We ran HISS on a (010) slab of double perovskite Ca2ScOsO6 (5.6 Å film) (remark: not the ground state; doubtful: it includes the strain energy of another functional's geometry) and found that its surface energy is 1.60 J/m2.

When SrCu4Ga4 in I4/m is calculated with PET-OMat-S (machine-learned potential), the bulk modulus is 68 GPa.

We ran HSE06 on HfGe in Fm-3m and found that its density of states within about 0.2 eV of the Fermi level is 0.192 states/eV per atom and its mean Fermi velocity is 6.550 10⁵ m/s.

When Ag3 Pt1 Ta1 in Cm is calculated with r²SCAN, the mean distance from Ag to its 12 nearest neighbours is 2.883 Å and the mean distance from Pt to its 12 nearest neighbours is 2.876 Å.

When a neutral Cd-on-Zn antisite (site 2 of 2) in MgCdZn6O8 in P3m1 (32-atom cell) is calculated with r²SCAN, the mean outward shift of the defect site's first shell of neighbours is 0.169 Å and the largest shift of a host atom is 0.210 Å.

We ran PET-OMat-S+D3(BJ) (machine-learned potential) on Ba1 Bi1 Cu1 Te3 in P2_1/m and found that its shear modulus (Hill average) is 18.92 GPa, its Young's modulus (Hill average) is 47.42 GPa, its Poisson's ratio (Hill average) is 0.253, its longitudinal speed of sound in a polycrystal is 2.912 km/s, its transverse speed of sound in a polycrystal is 1.674 km/s and its elastic Debye temperature is 173.5 K.

We ran r²SCAN on perovskite YGaO3 in Pnma and found that its hole mass (harmonic mean over directions) is 1.214 m_e.

We ran HSE12s on Cs2 Si1 Zn1 in Cmcm and found that its calculated band gap is 0.94 eV.